Calculated properties

Crystal	Symmetry	Case	Theory	Remark	Result
wurtzite GaN	P63mc	Zn on Ga's site next to a vacancy of Ga, net spin 1 μB at charge +1 and 0 μB at charge 0	HISS	the same atoms are lower as another defect; this method missed its lab check	(0/+) donor level above the valence band 1.56 eV; donor ionization energy (0/+) 2.50 eV
InGaZnO4	P2/m	Li-N pair (Li(Zn)–N(O)), cation-ordered model, O sublattice site surrounded by 2 Ga + 2 Zn at 2.03 Å on average, spin moment 2 μB at charge +2 and 1 μB at charge +1, higher-energy local minimum at charge +2	DD-r²SCAN	one charge is never the lowest (negative U)	(+/2+) double donor level above the valence band 1.50 eV; (+/2+) double donor level below the conduction band 2.58 eV
ordered ZnSe0.25S0.75	P-43m	Si substitutional on S (Si(S)), alloy with an ordered atomic arrangement	G0W0 from r²SCAN + r²SCAN relaxation energies	an unsure finite-size correction; the host's gap may be too narrow; not converged with the cell's size; not checked against measurements	(2+/4+) transition level above the valence band 0.68 eV
hafnon (HfSiO4)	-	Ag substitutional on Hf (Ag(Hf))	hybrid DFT (HSE06)	less sure for a partly filled d or f shell; the host's gap may be too narrow	(0/+) donor level above the valence band 0.42 eV; donor ionization energy (0/+) 6.83 eV; acceptor ionization energy (−/0) 0.86 eV; (−/0) acceptor level below the conduction band 6.39 eV; (2−/−) double acceptor level above the valence band 1.77 eV; (2−/−) double acceptor level below the conduction band 5.47 eV
C	Fd-3m	Mg on C's site next to O on C's site, in its lowest form at each charge	DD-r²SCAN	-	(2−/−) double acceptor level above the valence band 4.15 eV; pressure coefficient of the (-1/-2) transition level relative to the valence band maximum 1 meV/GPa; pressure dependence of the (-1/-2) level depth below E_C, d(E_C − E_T)/dP 5 meV/GPa
1T-HfS2	-	Ba substitutional on Hf (Ba(Hf))	G0W0 from r²SCAN + r²SCAN+rVV10 relaxation energies	not converged with the cell's size; a charge may not be stable; a lower state may be missing; not checked against measurements	(2−/−) double acceptor level above the valence band 1.62 eV
4H-SiC	P63mc	Mg on Si's site next to O on C's site, in its lowest form at each charge	DFT (r2SCAN)	not checked against measurements	acceptor ionization energy (−/0) 2.49 eV; pressure coefficient of the (0/-1) transition level relative to the valence band maximum 19 meV/GPa; pressure dependence of the (0/-1) level depth below E_C, d(E_C − E_T)/dP -16 meV/GPa
wurtzite AlN	P63mc	Sc on Al's site next to interstitial H, in its lowest form at each charge	DFT (r2SCAN)	not checked against measurements	(−/+) transition level above the valence band 2.59 eV; pressure coefficient of the (+1/-1) transition level relative to the valence band maximum 5 meV/GPa; pressure dependence of the (+1/-1) level depth below E_C, d(E_C − E_T)/dP 37 meV/GPa
orthorhombic Ta3N5	-	K interstitial defect (K(i))	r²SCAN with HSE06 band edges + a hydrogenic model with r²SCAN's band mass	a lower state may be missing	(0/+) donor level above the valence band 2.27 eV; donor ionization energy (0/+) 0.00 eV
WO3	P21/c	vanadium (V, which isn't a vacancy) on W's site	G0W0 from r²SCAN + r²SCAN relaxation energies	less sure for a partly filled d or f shell; the host's gap is unsure; not converged with the cell's size; not checked against measurements	(2+/3+) triple donor level above the valence band 0.84 eV
ordered AlSb0.75As0.25	P-43m	Rh substitutional on Al (Rh(Al)), alloy with an ordered atomic arrangement	DD-RSH-CAM	spin-orbit coupling matters here, and is left out; less sure for a partly filled d or f shell; a lower state may be missing	(0/+) donor level above the valence band 0.33 eV; donor ionization energy (0/+) 1.14 eV; acceptor ionization energy (−/0) 0.83 eV; (−/0) acceptor level below the conduction band 0.65 eV
tetragonal PbTiO3	P4mm	C substitutional on O (C(O)), Wyckoff 2c, CN = 2 (Ti), d_avg = 1.97 Å	r²SCAN with HSE06 band edges	an unsure finite-size correction; the host's gap is unsure	(4+/6+) transition level above the valence band 1.16 eV; (4+/6+) transition level below the conduction band 1.90 eV